PBEsol against the same mixture relaxed again run on LuScO2 (R-3m), compare: mixture finished: E(compound) − E(competing-phase mixture) in PBEsol = 56 meV/atom
r2SCAN meta-GGA run on Ba12Zn11PdZr2S28 (P1), (010) surface finished: γ_surf = 0.46 J/m^2
HSE06 hybrid DFT run on rhombohedral NdSmAl2O6 (R32) (remark: 4f levels left out) finished: calculated minimum direct band gap = 6.01 eV
r²SCAN, with a core hole run on keatite (silicon(IV) oxide) (P4_32_12), element: O finished: average O 1s binding energy (core-hole method) = 529.56 eV, site-to-site spread in O 1s binding energy (max − min) = 0.06 eV